DFT results

We ran r2SCAN+U on Ce1 F8 La1 Li2 (I-4) and found that its ΔH<sub>f</sub> is -4.02 eV per atom. We ran r2SCAN on NbV2Sn (P4/mmm) and found that its ΔH<sub>f</sub> is -0.11 eV per atom. We ran r2SCAN on EuIrGe3 (I4mm) and found that its ΔH<sub>f</sub> is -0.64 eV per atom. When Sr3Cu4Ga4 (I-43m) is calculated with r2SCAN, the ΔH<sub>f</sub> is -0.30 eV per atom. We ran r2SCAN on NiRh9Ir2 (P4/mmm) and found that its ΔH<sub>f</sub> is 0.00 eV per atom. When Ba1 Ni4 O16 Sr1 V4 (I-4c2) is calculated with r2SCAN+U, the ΔH<sub>f</sub> is -2.30 eV per atom. When CuV2(PO4)3 (C2) is calculated with r2SCAN+U, the ΔH<sub>f</sub> is -2.31 eV per atom. We ran r2SCAN on Ta4AlC2S (P-6m2) and found that its ΔH<sub>f</sub> is -0.67 eV per atom. When MAX-phase Hf<sub>2</sub>SnN is calculated with r2SCAN, the ΔH<sub>f</sub> is -1.09 eV per atom. When Ag1 Ir3 Sc4 (P4/mmm) is calculated with r2SCAN, the ΔH<sub>f</sub> is -0.93 eV per atom. When Li3 Np1 S6 Sn2 (C2/m) is calculated with r2SCAN, the ΔH<sub>f</sub> is -1.18 eV per atom. When Co1 F6 Pu1 (R-3) is calculated with r2SCAN+U, the ΔH<sub>f</sub> is -3.27 eV per atom. We ran r2SCAN+rVV10 on NiCrTe4 (P2/m) and found that its ΔH<sub>f</sub> is -0.29 eV per atom. When Al3 Cu1 Rh2 (P4/mmm) is calculated with r2SCAN, the ΔH<sub>f</sub> is -0.86 eV per atom. We ran r2SCAN on Rh1 Ru2 Y3 (Cmmm) and found that its ΔH<sub>f</sub> is -0.50 eV per atom. When B1 In1 Ir3 (R-3m) is calculated with r2SCAN, the ΔH<sub>f</sub> is -0.20 eV per atom.